First-principles data

HSE06 ΔSCF on r²SCAN+rVV10 geometries predicts that a surface Hf atom (bonded to 7 O, and to Cl of the adsorbate; 3.6 Å below the adsorbate-free surface's top heavy atom) beside intact adsorbed WCl6 on amorphous HfO2 with 6.7 OH per nm² (coverage 0.84 per nm²) (remark: its lab check passed, but had no case like this; one small patch, and a learned potential made the glass; its calibration, in a metal, may not carry over; at best metastable, as a reacted form is lower; a bond of the surface opens; less sure for a transition metal in a compound) has a Hf 4f7/2 core-level binding energy (CLBE, from the surface's pre-adsorption vacuum level, aligned to one measured peak) of 20.96 eV. GGA-PBEsol gives interstitial F at the metastable form of the coincidence interface of RuAl(110) with O-terminated α-quartz SiO2(0001) (one solute per 1.26 nm² of interface, lattice-matched at 10:6 surface cells with a 0° twist, mismatch strain of 1.1% and -1% taken up by SiO2) (remark: the same calculation in r2SCAN missed its lab check; an idealized interface, with no sites tried inside the SiO2; the partner has distorted; the clean interface may be only metastable; the interface was relaxed in a higher electronic state; the fracture surfaces are metastable; the conductor would break within itself first; the bare oxygen-rich face may have a lower form) a solute-induced change in the work of separation per solute atom in the Rice-Wang model, solute on the RuAl side after fracture (negative = embrittling) of -0.88 eV. ωB97M-V/SMD//B3LYP-D4 with 12 explicit outer waters plus a DLPNO-CCSD(T) correction found without them gives the protolytic equilibrium [Ru(SO4)(H2O)5] ⇌ [Ru(SO4)(OH)(H2O)4]⁻ + H⁺ in aqueous medium (ligand, in any protonation state: sulfate) (remark: the same calculation in ωB97M-V/SMD missed its lab check; the method's mean absolute error on like measurements is 1.9 log units) an ionisation constant pKa at 25 °C of 9.5. HSE gives Sc_Al–Vac_Al in wurtzite aluminum nitride in No. 186 (charge -1, spin 1, about Cs symmetry, nucleus: N with 2 Al at 1.79 Å and 1 Sc at 1.96 Å, 3.29 Å from the atom with the most spin) a ¹⁴N isotropic hyperfine coupling constant of 5.51 MHz, a nitrogen-14 anisotropic hyperfine parameter (A∥ − a)/2 of 2.93 MHz, an e²Qq/h (¹⁴N) of -1.50 MHz, a η_Q of 0.75, an integrated spin magnetization in the atom's Voronoi volume of 0.125 electrons and an integrated s spin density inside the atomic PAW sphere of 0.005 electrons. rev-vdW-DF2 predicts that the reaction HBr* → Br* + H* on Si-terminated Mo3Si(110) precovered with 7.4 Br per nm² (surface cell area 1.35 nm²) (remark: not checked against measurements) has a reaction energy relative to isolated adsorbed species, without coadsorbate interactions of -0.09 eV. RPBE//rev-vdW-DF2 predicts that the elementary step Ti(CH2)(CH3)* → Ti(CH3)* + CH2* over Si/Ti-terminated C54-TiSi2(131) with lattice axes ordered a < b < c (remark: this method puts whole depositions too far uphill) has a reaction energy relative to isolated adsorbed species, without coadsorbate interactions of 0.41 eV. r²SCAN ΔSCF gives an O atom (neighbours Ga at 1.82 Å (which has 4 O), Ga at 1.86 Å (5 O), Ga at 2.10 Å (5 O); 2.21 Å from the defect) at an O vacancy (charge +2; the missing O was bonded to 3 Ga; nearest metals Ga at 2.0 Å, Ga at 2.0 Å, Ga at 2.3 Å, Ga at 2.8 Å and Ga at 3.0 Å) in amorphous indium gallium oxide with an atomic In:Ga ratio of 1:5 (remark: not checked against measurements; a learned potential made the glass; without the cell's charged background, about 0.2 eV higher per unit of positive charge) an O 1s chemical shift in binding energy, referenced to the average of all O sites in the defect-free film of 0.47 eV. HISS predicts that a Ga vacancy with added 2 H near the interface of pseudomorphic Al0.25Ga0.75N on GaN(0001) (4.2 Å into the Al0.25Ga0.75N from interface 1, the Ga face, (0001), of GaN against Al0.25Ga0.75N) (remark: one site in one model; the defect moves or rebonds away from this site; a broken-symmetry spin state; not checked against measurements) has an E_b relative to 2 isolated H atoms (E_b > 0 if bound), E_F at the valence band maximum of GaN of 7.18 eV.